Simulation summary

Calculations on LaNiAl2 in Cmcm with r²SCAN yield a nearest neighbours (Ni–Al) of 2.44 Å and a nearest neighbours (La–Ni) of 3.02 Å. With r²SCAN+U, we obtain for RbCrP2O8 in P-3 a nearest neighbours (P–O) of 1.49 Å, a nearest neighbours (Cr–O) of 1.87 Å and a nearest neighbours (Rb–O) of 3.00 Å. With r²SCAN+U+rVV10, we obtain for NaWCl6 in C2/c a nearest neighbours (W–Cl) of 2.30 Å and a nearest neighbours (Na–Cl) of 2.93 Å. With r²SCAN, we obtain for Hg2Ce in P6/mmm a nearest neighbours (Hg–Hg) of 2.92 Å and a nearest neighbours (Ce–Hg) of 3.38 Å. Calculations on CuPuPO in P4/nmm with r²SCAN yield a nearest neighbours (Pu–O) of 2.30 Å and a nearest neighbours (Cu–P) of 2.36 Å. Calculations on BiTl3Cs2 in C2/c with r²SCAN yield a nearest neighbours (Tl–Bi) of 3.16 Å, a nearest neighbours (Tl–Tl) of 3.25 Å and a nearest neighbours (Cs–Tl) of 3.92 Å. With r²SCAN+U+rVV10, we obtain for MoVO5 in P1 a nearest neighbours (V–O) of 1.60 Å and a nearest neighbours (Mo–O) of 1.69 Å. Calculations on U2PdRbS4 in Cmcm with r²SCAN yield a nearest neighbours (Pd–S) of 2.43 Å, a nearest neighbours (U–S) of 2.72 Å and a nearest neighbours (Rb–S) of 3.18 Å.